Crystal & Symmetry & Case & Theory & Result \\
\hline
N2 Sr2 Zn1 & I4/mmm & (101)-oriented surface, Sr-terminated, with N beneath & r2SCAN & filled surface states above valence top 0.16 eV; empty surface states below conduction bottom 0.41 eV; tensile surface stress averaged over directions 0.0 N/m \\
O6 Ti2 V1 & P4$_2$/mnm & (110)-oriented surface, terminated by 3 O, with Ti$_4$V$_2$O$_6$ beneath & r2SCAN+U & filled surface states above valence top 0.46 eV; tensile surface stress averaged over directions 0.9 N/m \\
Mo1 O7 Se1 Zn2 & P2$_1$ & (101)-oriented surface, O-terminated, with O, Se (out of MoOSe), MoO (out of MoOSe), 2 O, ZnO$_2$ and Zn beneath & r2SCAN & filled surface states above valence top 0.57 eV; tensile surface stress averaged over directions 0.2 N/m \\
cotunnite (lead dichloride) & - & (101)-oriented surface, Cl-terminated, with Pb beneath & r2SCAN+rVV10 & filled surface states above valence top 0.19 eV; empty surface states below conduction bottom 0.51 eV; tensile surface stress averaged over directions 0.4 N/m \\